Calculated properties

crystal; system; method; remark; shift of the top interface's electron barrier from the stoichiometric interface's [eV]
ferroelectric o-phase (Pca21) Hf0.5Zr0.5O2 (001) layer between two grounded Mo (110) contacts; t = 8 cation layers, ordered alloy, bcc Mo strained to film, monodomain, abrupt interfaces, P = 0 for cubic fluorite, +1/2 F per outermost cation at top interface, P down (away from top); r2SCAN+rVV10; not checked against measurements; -0.22
ferroelectric o-phase (Pca21) Hf0.5Zr0.5O2 (111) layer between two grounded Ru (0001) contacts; 6 cation planes thick, ordered alloy, hcp Ru strained to fit the film, abrupt single-domain model, polarization counted from cubic fluorite, with 1 O removed for each outermost cation at its top interface, polarized toward the top interface; r2SCAN+rVV10; not checked against measurements; -0.60
ferroelectric o-phase (Pca21) Hf0.5Zr0.5O2 (001) layer between two grounded W (110) contacts; 8 cation planes thick, ordered alloy, bcc W strained to fit the film, abrupt single-domain model, polarization counted from cubic fluorite, with Ti in place of all the outermost cations at its top interface, polarized toward the top interface; LDA on r2SCAN+rVV10 geometries; not checked against measurements; 0.08